First-principles data

We ran DFT (r2SCAN) on GaN (wurtzite), Y content 33.3% of cation sites (stress-free, one quasi-random Ga32Y16N48 cell) (remark: the same calculation in r2SCAN+rVV10 missed its lab check) and found that its high-frequency dielectric constant perpendicular to the c axis is 5.99 and its electronic contribution-only relative permittivity ε_∞,33, 3 ∥ c is 6.03.

When the reaction In-O + H2O → In-OH + H-O of one molecule with one In-O bond in vitreous InGaZnO4 (at one 2.12 Å bond picked for a low transition state, with the attacked In bonded to 6 O, and the leaving O to 1 Zn and 2 In at angles of 116° and 138° to the bond, in the product) is calculated with r²SCAN+rVV10 (remark: a learned potential made the glass; other bonds change too; the attacked bond doesn't fully break), the In···O separation of the attacked centre and the leaving atom is 2.61 Å, the distance between the attacked In and the O of the molecule is 2.26 Å, the separation of the migrating hydrogen from the molecule-derived oxygen is 1.71 Å and the distance of the transferred hydrogen atom from the leaving oxygen atom is 0.99 Å.

When gaseous Cu(hfac)2 (10 Pa in 100 Pa of N2, hfac: hexafluoroacetylacetonate) is calculated with unimolecular rate theory on PBE0-D3(BJ) (remark: the same calculation in ωB97M-V missed its lab check on main-group rates), the log10 of an upper bound on the total one-step unimolecular decomposition rate in s⁻¹ at 100 °C is -21.0, the log10 of an upper bound on the total one-step unimolecular decomposition rate in s⁻¹ at 200 °C is -12.3, the log10 of an upper bound on the total one-step unimolecular decomposition rate in s⁻¹ at 300 °C is -6.5, the log10 of an upper bound on the total one-step unimolecular decomposition rate in s⁻¹ at 400 °C is -2.4 and the minimum possible temperature for the overall single-step unimolecular decomposition rate to reach 0.01 s⁻¹ is 410 °C.

When a C atom (bonded to O and Mo; one of 5 alike) of intact adsorbed Mo(CO)6 on bare monoclinic HfO2(-111) (coverage 0.76 per nm²) is calculated with HSE06 ΔSCF on r²SCAN+rVV10 geometries (remark: not checked against measurements), the core-level C 1s binding-energy shift (relative to C bonded to O and Mo in gaseous hexacarbonylmolybdenum) is -1.39 eV.

When the reaction IrH(PF3)4* + H* → Ir(PF3)4* + H2* on Al/Ir-terminated IrAl(110) is calculated with rev-vdW-DF2 (remark: this method puts whole depositions too far uphill), the surface reaction energy ΔE, each adsorbate in its own cell is 0.00 eV.

When the etch step (*O)3Si(CF3) + HF(g) → (*O)2SiF(CF3) + *OH (HF breaking the Si-O back bond) on α-cristobalite SiO2(101) slab terminated by 4.9 single Si–OH groups per nm² of surface (1.63 nm² cell) is calculated with r²SCAN+rVV10 (remark: charges from the smooth valence density), the total Bader charge of the gas-derived atoms at the transition state is -0.10 e and the summed Bader partial charge of the atoms supplied by the gas (after reaction, before product desorption) is -0.16 e.

We ran RPBE + transition-state theory with r²SCAN vibrations on PdAl [No. 198] (0.2 at.% excess Pd) (remark: the same calculation in r2SCAN missed its lab check on diffusion in compounds) and found that its activation energy for net-transport (not tracer) diffusion of Pd at 300 °C is 1.69 eV, its log10 D_Pd (cm²/s) at 100 °C, net transport, not tracer is -27.7, its log10 D_Pd (cm²/s) at 300 °C, net transport, not tracer is -19.8 and its log10 D_Pd (cm²/s) at 400 °C, net transport, not tracer is -17.6.

We ran rev-vdW-DF2//r²SCAN+rVV10 on the etch step (*Si)2(*SiF)SiF + NH3(g) → (*Si)2(*SiF)Si(NH2) + HF(g) (NH3 replacing F) on F/Si(100)-(2×1) with F-Si-Si-F dimers (1.18 nm² cell) (remark: not checked against measurements) and found that its E_ads = E(surface + reactant) − E(surface) − E(reactant) is -0.54 eV, its energy of reaction for infinitely separated reactants and products is 0.49 eV, its adsorbed product complex energy with respect to the isolated reactants is -0.05 eV and its E_des of the gaseous product is 0.54 eV.